{"compound": "Ni4TeSe3", "space_group": "Pmm2", "method": "r2SCAN", "volume [Å³/atom]": 16.9}
{"compound": "orthorhombic ordered Rb0.5Li0.5GdS2", "space_group": "Cmcm", "method": "r2SCAN+rVV10", "volume [Å³/atom]": 24.2}
{"compound": "orthorhombic BeClF", "space_group": "Pna21", "method": "r2SCANh", "volume [Å³/atom]": 18.2}
{"compound": "orthorhombic Th2ScH6", "space_group": "Immm", "method": "r2SCAN+rVV10", "volume [Å³/atom]": 12.1}